DFT results

1. In solute atom at the Σ9 (221) symmetric tilt grain boundary about the [1-10] axis in body-centred cubic Mo, solute at its minimum-energy site, area per solute 0.89 nm²: r²SCAN shortest In-Mo distance from the solute 2.84 Å, Bader charge of the In solute 0.13 e, Voronoi volume of the In solute 19.9 Å³